r2SCAN meta-GGA run on Pd2AuZn5 (I4/mmm) finished: unscreened plasma energy of free electrons = 7.07 eV, least unscreened plasma energy over polarisations = 6.63 eV, plasmonic quality −ε1/ε2 at 633 nm = 2.9, sunlight absorbed by an opaque piece = 21 %, daylight through a 10 nm film = 47 %, width of hyperbolic range = 0.00 eV
r2SCAN meta-GGA run on Ru6ZnSi5 (#71) finished: mean Bader basin volume (Ru) = 15.3 Å³, mean Bader basin volume (Zn) = 9.5 Å³, mean Bader basin volume (Si) = 9.7 Å³
r2SCAN meta-GGA run on BaAg5In2 (#71) finished: states at the Fermi level = 0.42 per eV per atom
r²SCAN+rVV10 run on Rb2PuS3 (#12) finished: mean Bader basin volume (Rb) = 27.9 Å³, mean Bader basin volume (Pu) = 19.6 Å³, mean Bader basin volume (S) = 33.7 Å³
r²SCAN+rVV10 run on In3PTe3 (#31) finished: nearest neighbours (In–P) = 2.55 Å, nearest neighbours (In–Te) = 2.73 Å
r2SCAN meta-GGA run on Ba2Cu6GaSi (#166) finished: bulk modulus = 72 GPa
r²SCAN+U run on BaPuO3 (Pm-3m) finished: mean Bader charge (Ba) = 1.60 e, mean Bader charge (Pu) = 2.39 e, mean Bader charge (O) = -1.33 e
r2SCAN meta-GGA run on K2(H2O2)(C2O4) (#15) finished: volume = 12.4 Å³/atom
r2SCAN meta-GGA run on Ba2CuGe3 (Fmmm) finished: bulk modulus = 52 GPa
r²SCAN+rVV10 run on Rb2TaOCl5 (I4mm) finished: nearest neighbours (Ta–O) = 1.74 Å, nearest neighbours (Ta–Cl) = 2.40 Å, nearest neighbours (Rb–Cl) = 3.42 Å
r2SCAN meta-GGA run on Mn2Al5Ge5 (#63) finished: electrons per atom (filled shells, Mn 3d) = 5.9, band centre from the Fermi level (filled shells, Mn 3d) = -2.55 eV, electrons per atom (filled shells, Al 3p) = 1.9, band centre from the Fermi level (filled shells, Al 3p) = -5.04 eV, electrons per atom (filled shells, Ge 4s) = 1.3, band centre from the Fermi level (filled shells, Ge 4s) = -8.77 eV
r²SCAN shifted to the HSE06 gap run on Ba6Y2Ti4O17 (#194) finished: refractive index at long wavelengths = 1.98, electronic permittivity = 3.93, refractive index at 589 nm = 2.02, birefringence at long wavelengths = 0.051, birefringence at 589 nm = 0.055, Abbe number = 33
r2SCAN meta-GGA run on MgRh3In2 (#164) finished: bulk modulus = 160 GPa
r2SCAN meta-GGA run on TmWO4Cl (#2) finished: field gradient Vzz (W) = 9.67 ×10²¹ V/m², field gradient's asymmetry (W) = 0.66, field gradient Vzz (Cl) = 4.01 ×10²¹ V/m², field gradient's asymmetry (Cl) = 0.72, quadrupole coupling size (Cl) = 7.92 MHz, highest NQR line (Cl) = 4.29 MHz
r2SCAN meta-GGA run on Sc6Ni2Ru (Immm) finished: states at the Fermi level per eV per atom of its element (Sc 3d) = 0.81, states at the Fermi level per eV per atom of its element (Ni 3d) = 0.29, states at the Fermi level per eV per atom of its element (Ru 4d) = 0.20
r2SCAN meta-GGA run on CdNpO4 (Cmmm) finished: nearest neighbours (Np–O) = 1.92 Å, nearest neighbours (Cd–O) = 2.25 Å
r²SCAN+U run on Sr3NiFe2O9 (#164) finished: bulk modulus = 149 GPa
r2SCAN meta-GGA run on YbCu2 (#194) (remark: metallic, and in good metals electrons carry most of the heat) finished: bulk over shear modulus = 2.45, longitudinal sound speed = 3.59 km/s, transverse sound speed = 1.85 km/s, mean sound speed = 2.07 km/s, Debye temperature = 243 K, minimum lattice thermal conductivity = 0.63 W/(m K)
r²SCAN shifted to the HSE06 gap run on RbNa2NpO5 (#71) finished: refractive index at long wavelengths = 1.87, electronic permittivity = 3.51, refractive index at 589 nm = 1.93, birefringence at long wavelengths = 0.053, birefringence at 589 nm = 0.037, Abbe number = 20
r²SCAN+rVV10 shifted to the HSE06 gap run on BaCaFeSe3 (#63) finished: calculated onset above band gap = 0.07 eV, onset of direct absorption at 10 per μm = 2.51 eV, direct absorption at 589 nm = 0.00 per μm, efficiency of an ideal solar cell 0.5 μm thick by direct absorption = 10.4 %
r2SCAN meta-GGA run on KErP2S7 (#14) finished: hole mass (at 5° from c) = 2.5 m_e, hole mass (along b) = 4.0 m_e, hole mass (at 5° from the normal to the bc plane) = 12 m_e
r2SCAN meta-GGA run on TbAl2Ge2 (#164) (remark: 4f levels left out) finished: calculated band gap = 0.00 eV
r2SCAN meta-GGA run on MgPdZn3 (#11) finished: permittivity at 633 nm (ε1) = -17, permittivity at 633 nm (ε2) = 17
r2SCAN meta-GGA run on Mg2Ag2Zn3 (C2/m) finished: wavelength (dip in reflectance) = 440 nm, reflectance (dip in reflectance) = 70 %